Computed values

Task: estimate the rev-vdW-DF2 result for W in place of one Rh atom 0.8 Å below the Si-terminated MnP-type RhSi(011) surface (axes b < a < c).
Answer: z(W) − z(top atoms of clean surface) -0.78 Å, W displacement from the ideal lattice site 0.06 Å, minimum W–Si interatomic distance 2.46 Å, minimum W–Rh interatomic distance 2.80 Å, QTAIM charge of W 0.30 e and maximum host-atom displacement 0.19 Å

Q: What does DFT (r2SCAN) give for Si at the Ir Σ3 (111)[1-10] symmetric tilt GB (fcc) (1 solute atom per 0.77 nm²) (remark: only its sign was checked against measurements)?
A: The free-surface minus interface segregation energy per solute atom (Rice-Wang, negative = embrittling), with the solute at its as-cleaved surface site is -0.60 eV and the change in work of separation per unit area (solute left in its as-cleaved position) is -0.13 J/m².

Task: estimate the LC-ωPBE-D3(BJ)/SMD//B3LYP-D4 result for the aqueous cleavage of the Si-C bond of Si(OH)3-CH(SiH3)2 (a cluster model of SiC or SiCO) by acid hydrolysis with H3O⁺ (3 further explicit waters, etchant at 1 mol/L, dissociative path) (remark: this method missed its lab check; the change with temperature is unreliable; probably too high, as the hydronium must stay beside the bond).
Answer: per-bond log10 TST rate (rate in s⁻¹) for 1 M etchant at T = 80 °C -15.4 and per-bond log10 TST rate (rate in s⁻¹) for 1 M etchant at T = 160 °C -12.2

Q: What does r2SCAN on r2SCAN+rVV10 geometries give for a surface Mo atom (bonded to H, O and 10 Mo, and to C of the adsorbate; 1.1 Å below the adsorbate-free surface's top heavy atom) beside reacted imidazole (split into C3H3N2 (on Mo) and H (on Mo)) on p(2×1)-O/Mo(110) (0.5 ML, threefold hollow) (adsorption density 0.89 nm⁻²) (remark: other products may be lower)?
A: The initial-state Bader charge of Mo (no core hole) is 0.70 e and the atoms-in-molecules (AIM) charge on Mo with the core vacancy present and its charge counted is 0.21 e.

Task: estimate the RPBE//rev-vdW-DF2 result for F adatom overlayer on Si/Ti-terminated Ti5Si3(0001) (lateral cell area: 1.44 nm²) (remark: not checked against measurements; lies above a mixture of thinner and denser layers in rev-vdW-DF2; its magnetic state may differ from rev-vdW-DF2's; the program warned about an electronic state).
Answer: ΔE_f per adsorbate at 10.4 nm^-2 vs. F2(g), mean -3.74 eV

Q: What does ωB97M-V//ωB97X-D3(BJ) give for the gas-phase dissociation SnH2(NMe3)⁺ → SnH2 + NMe3⁺ (remark: not checked against measurements)?
A: The ΔE of dissociation at 0 K is 1.76 eV.

Task: estimate the ωB97M-V//r2SCAN+rVV10 result for an inhibitor layer of butanethiol (bound by BuSH + OH* → C4H9S* + H2O) on Si(100)(2×1) saturated with one OH/H pair per dimer (all OH on one side of the row) (slab cell with a surface area of 1.18 nm²) (remark: r2SCAN+rVV10 missed its lab check on layers' densities and losses; this layer may not form).
Answer: reaction energy per additional molecule on increasing the coverage from 0 to 0.8 nm⁻² -0.24 eV, reaction energy per additional molecule on increasing the coverage from 0.8 to 1.7 nm⁻² -0.27 eV, reaction energy per additional molecule on increasing the coverage from 1.7 to 2.5 nm⁻² -0.19 eV and reaction energy per additional molecule on increasing the coverage from 2.5 to 3.4 nm⁻² -0.21 eV

Q: What does rev-vdW-DF2 give for a single Cl atom adsorbed on free-standing puckered SnSe monolayer (remark: a carrier spreads over the cell; its spin or shape changed in this method; not checked against measurements)?
A: The binding energy of the free neutral atom to the sheet (positive if bound) is 2.53 eV.